First-principles data

BeZn₄Se₅ in I4̄m2
functional: DFT (PBEsol)
atomic volume: 21 Å3/atom

Ba₃Sr₃P₃ICl₂ in Cm
functional: DFT (LDA)
remark: doubtful
average electron effective mass: 0.47 m0

TaW₃C₂N₂ in P3m1
functional: DFT (PBEsol)
softest optical mode frequency at q = 0 (negative if unstable): 104.3 1/cm
phonon-limited basal-plane resistivity at room temperature: 45.73 μΩ-cm
ρ_c (phonon-limited, 300 K): 55.25 μΩ-cm
total EPC strength λ: 0.802
300 K electron mean free path: 3.741 nm

SrLi₂GeS₂Se₂ in C2, biaxially strained by -2% in the (001) plane
functional: rev-vdW-DF2
elastic strain energy: 4.874 meV/atom
average in-plane stress (tensile positive): -1.741 GPa

Ta₃MnRh₄ in I4/mmm
functional: PET-OMat-S (machine-learned potential)
E_f: -0.4 eV per atom

Zn4STe3 in Amm2
functional: r2SCAN+D3(BJ)
atomic volume: 26 Å3/atom

Ag2ZnSnS4 in Pc
functional: HISS+SOC
calculated E_gap: 2.4 eV

Ga₂IBr₃ in Cm
functional: rVV10
E_f: -0.9 eV per atom

CsScTe₂ in Ama2
functional: SOGGA
hole conductivity effective mass (directional harmonic mean): 1.388 m0

MgZn3S2Se2 in R3m, -1% uniaxial strain along [0001]
functional: DFT (LDA)
atomic volume: 21 Å3/atom

NaGaSTe in Cc
functional: DFT (r2SCAN)
softest optical mode frequency at q = 0 (negative if unstable): 44.44 1/cm
direction-averaged optical dielectric constant: 5.332
long-wavelength refractive index n_∞ averaged over polarisation directions: 2.309

A15 Ta₃Sn, biaxially strained by -2.4% in the (001) plane
functional: DFT (r2SCAN)
density: 15.25 g/cm^3
mean nearest-neighbour distance: 2.668 Å
minimum distance from Sn to its nearest neighbors: 2.899 Å
longest Sn–X distance (X = first-shell neighbor): 2.981 Å
strain component in the direction normal to (001): 1.890 %